Calculated properties

At the DFT-HSE06 level, La/Cl co-substituted polar orthorhombic Hf₀.₅Zr₀.₅O₂, La at 6.25% of the cation sublattice and Cl at 3.12% of the anion sublattice (zero stress, single Hf₁₅Zr₁₅La₂O₆₂Cl₂ SQS, single domain, axis 1 ∥ long axis, axis 3 ∥ P (fluorite reference)) (remark: not checked against measurements) shows a stiffness tensor element c44 of 79 GPa, a stiffness tensor element c55 of 78 GPa and a stiffness tensor element c66 of 114 GPa. According to DFT-PBEsol, vacancy-compensated La-doped Pca2₁ HfO₂ (La on 12.5% of cation sites, vacancies on 3.12% of O sites) with the dopants filling adjacent cation planes normal to b in turn (zero stress, Hf₂₈La₄O₆₂ supercell, single domain, axis 1 ∥ long axis, axis 3 ∥ P (fluorite reference)) (remark: not checked against measurements) has a stiffness tensor element c44 of 80 GPa, a stiffness tensor element c55 of 69 GPa and a stiffness tensor element c66 of 93 GPa. At the DFT-PBEsol level, the polar Pca2₁ phase of HfO₂ with 3.12 cat.% Si and 3.12 cat.% Ce (zero stress, single Hf₃₀SiCeO₆₄ SQS, single domain, axis 1 ∥ long axis, axis 3 ∥ P (fluorite reference)) (remark: not checked against measurements) shows a stiffness tensor element c44 of 83 GPa, a stiffness tensor element c55 of 77 GPa and a stiffness tensor element c66 of 117 GPa. According to DFT (LDA), the polar Pca2₁ phase of HfO₂ with 3.12 cat.% Sr and 3.12 cat.% W (zero stress, single Hf₃₀SrWO₆₄ SQS, single domain, axis 1 ∥ long axis, axis 3 ∥ P (fluorite reference)) (remark: not checked against measurements) has a stiffness tensor element c44 of 92 GPa, a stiffness tensor element c55 of 95 GPa and a stiffness tensor element c66 of 136 GPa. According to DFT (LDA), the polar Pca2₁ phase of Hf₀.₅Zr₀.₅O₂ with 9.38 cat.% Sc and 9.38 cat.% V (zero stress, single Hf₁₃Zr₁₃Sc₃V₃O₆₄ SQS, single domain, axis 1 ∥ long axis, axis 3 ∥ P (fluorite reference)) (remark: not checked against measurements) has a stiffness tensor element c44 of 78 GPa, a stiffness tensor element c55 of 42 GPa and a stiffness tensor element c66 of 100 GPa. At the DFT (LDA) level, the polar Pca2₁ phase of ZrO₂ with 3.12 cat.% Si and 3.12 cat.% Ti (zero stress, single Zr₃₀SiTiO₆₄ SQS, single domain, axis 1 ∥ long axis, axis 3 ∥ P (fluorite reference)) (remark: not checked against measurements; the polar phase is strongly distorted) shows a stiffness tensor element c44 of 69 GPa, a stiffness tensor element c55 of 51 GPa and a stiffness tensor element c66 of 79 GPa. At the DFT-PBEsol level, Hf₀.₅Zr₀.₅O₂ (polar orthorhombic Pca2₁) doped with Ho on 12.5% of the cation sublattice and charge-balanced by vacancies on 3.12% of O sites (zero stress, single Hf₁₄Zr₁₄Ho₄O₆₂ SQS, single domain, axis 1 ∥ long axis, axis 3 ∥ P (fluorite reference)) (remark: not checked against measurements) shows a stiffness tensor element c44 of 69 GPa, a stiffness tensor element c55 of 58 GPa and a stiffness tensor element c66 of 94 GPa. At the DFT-PBEsol level, polar orthorhombic (Pca21) Hf0.5Zr0.5O2 with Sr on 3.12% of the cation sites and Ta on 6.25% of the cation sites (stress-free, one quasi-random Zr15Hf14Ta2SrO64 cell, single domain, axis 1 the long one and 3 along the polarization as counted from fluorite) (remark: not checked against measurements) shows a stiffness tensor element c44 of 83 GPa, a stiffness tensor element c55 of 85 GPa and a stiffness tensor element c66 of 122 GPa.